According to ωB97M-V//ωB97X-D3(BJ), the gas-phase ion-pair formation e⁻ + BHMe → BMe⁺ + H⁻ + e⁻ (remark: not checked against measurements) has a thermochemical onset at 0 K of 11.08 eV.
At the B2GP-PLYP-D3(BJ)//ωB97X-D3(BJ) level, the reaction AlBrI2(g) + e⁻ → AlI2⁻(g) + Br(g) (remark: not checked against measurements) shows a thermochemical onset at 0 K of 1.52 eV.
At the ωB97M-V//ωB97X-D3(BJ) level, the gas-phase dissociative electron attachment e⁻ + Pd(acac)2 → Pd(acac) + acac⁻ (acac: acetylacetonato) (remark: not checked against measurements) shows a thermochemical onset at 0 K of 0.60 eV.
At the B2GP-PLYP-D3(BJ)//ωB97X-D3(BJ) level, the gas-phase dissociative electron attachment e⁻ + CFCl → CF⁻ + Cl (remark: not checked against measurements) shows a thermochemical onset at 0 K of 2.83 eV.
At the PBE0-D3(BJ)//ωB97X-D3(BJ) level, the gas-phase dissociative ionization e⁻ + TaCpCl4 → TaCl4 + Cp⁺ + 2 e⁻ (remark: not checked against measurements) shows a thermochemical onset at 0 K of 11.14 eV.
According to PBE0-D3(BJ)//ωB97X-D3(BJ), the gas-phase dissociative electron attachment e⁻ + MoEtCl3 → MoEtCl2 + Cl⁻ (remark: not checked against measurements) has a thermochemical onset at 0 K of 0.25 eV.
At the PBE0-D3(BJ)//ωB97X-D3(BJ) level, the gas-phase dissociative electron attachment e⁻ + CrO2F → CrOF⁻ + O (remark: not checked against measurements; the double hybrid and the other functionals disagree) shows a thermochemical onset at 0 K of 2.67 eV.
According to PBE0-D3(BJ)//ωB97X-D3(BJ), the gas-phase dissociative electron attachment e⁻ + InMe2(Me-amd) → InMe2 + Me-amd⁻ (Me-amd: N,N'-dimethylacetamidinato) (remark: not checked against measurements) has a thermochemical onset at 0 K of 1.91 eV.
According to B2GP-PLYP-D3(BJ)//ωB97X-D3(BJ), the gas-phase dissociative electron attachment e⁻ + FeCp(SiH3)(CO)2 → FeCp(CO)2⁻ + SiH3 (remark: not checked against measurements) has a thermochemical onset at 0 K of 0.70 eV.
According to r2SCAN-D4//ωB97X-D3(BJ), the gas-phase dissociative electron attachment e⁻ + Mo(NtBu)Br → Mo(NtBu)⁻ + Br (remark: not checked against measurements) has a thermochemical onset at 0 K of 3.85 eV.
At the ωB97M-V//ωB97X-D3(BJ) level, H⁺ fragment ion production via e⁻ + SiHBr → SiBr + H⁺ + 2e⁻ in the gas phase (remark: not checked against measurements) shows a thermochemical onset at 0 K of 16.57 eV.
According to CCSD(T)//ωB97X-D3(BJ), the reaction CFClBrI(g) + e⁻ → CFBrI⁻(g) + Cl(g) (remark: not checked against measurements) has a thermochemical onset at 0 K of 0.68 eV.
According to PBE0-D3(BJ)//ωB97X-D3(BJ), the reaction CCl2(g) + e⁻ → CCl⁻(g) + Cl(g) (remark: not checked against measurements) has a thermochemical onset at 0 K of 2.08 eV.
At the B2GP-PLYP-D3(BJ)//ωB97X-D3(BJ) level, the gas-phase dissociative ionization e⁻ + CuCp(C2Me2) → Cu(C2Me2) + Cp⁺ + 2 e⁻ (C2Me2: 2-butyne) (remark: not checked against measurements) shows a thermochemical onset at 0 K of 11.93 eV.
At the r2SCAN-D4//ωB97X-D3(BJ) level, the gas-phase ion-pair formation e⁻ + Mo(NtBu)Cl → MoCl⁻ + NtBu⁺ (rearranged) + e⁻ (remark: not checked against measurements; a ground state's spin is unsure) shows a thermochemical onset at 0 K of 9.29 eV.
According to B2GP-PLYP-D3(BJ)//ωB97X-D3(BJ), F⁺ fragment ion production via e⁻ + GeF(OH) → Ge(OH) + F⁺ + 2e⁻ in the gas phase (remark: not checked against measurements) has a thermochemical onset at 0 K of 23.02 eV.
According to B2GP-PLYP-D3(BJ)//ωB97X-D3(BJ), Cl⁺ fragment ion production via e⁻ + MoSCl3 → MoSCl2 + Cl⁺ + 2e⁻ in the gas phase (remark: not checked against measurements; spin-contaminated) has a thermochemical onset at 0 K of 16.53 eV.
According to r2SCAN-D4//ωB97X-D3(BJ), the gas-phase dissociative electron attachment e⁻ + B(vinyl)Cl2 → BCl2⁻ + C2H3 (remark: not checked against measurements) has a thermochemical onset at 0 K of 3.53 eV.
According to r2SCAN-D4//ωB97X-D3(BJ), the gas-phase dissociative ionization e⁻ + GeCl3(OMe) → GeCl2(OMe)⁺ + Cl + 2 e⁻ (remark: not checked against measurements) has a thermochemical onset at 0 K of 11.90 eV.
At the B2GP-PLYP-D3(BJ)//ωB97X-D3(BJ) level, the electron-impact fragmentation of TaO2(OH) gas into the positive ion TaO2⁺ and the negative ion OH⁻ (remark: not checked against measurements) shows a thermochemical onset at 0 K of 11.73 eV.
At the r2SCAN-D4//ωB97X-D3(BJ) level, the gas-phase dissociative ionization e⁻ + MgCpBr → MgBr + Cp⁺ + 2 e⁻ (remark: not checked against measurements) shows a thermochemical onset at 0 K of 11.63 eV.
At the r2SCAN-D4//ωB97X-D3(BJ) level, the gas-phase dissociative ionization e⁻ + AlCl2(NEtMe) → AlCl2⁺ + NEtMe + 2 e⁻ (remark: not checked against measurements) shows a thermochemical onset at 0 K of 11.61 eV.
At the ωB97M-V//ωB97X-D3(BJ) level, the gas-phase dissociative electron attachment e⁻ + GeCl2(OMe) → GeCl2 + OCH3⁻ (remark: not checked against measurements) shows a thermochemical onset at 0 K of 0.12 eV.
According to B2GP-PLYP-D3(BJ)//ωB97X-D3(BJ), the gas-phase dissociative electron attachment e⁻ + CF3CF2CH3 → CH3CF2CF2 + F⁻ (parent molecule: 1,1,1,2,2-pentafluoropropane) (remark: not checked against measurements) has a thermochemical onset at 0 K of 1.93 eV.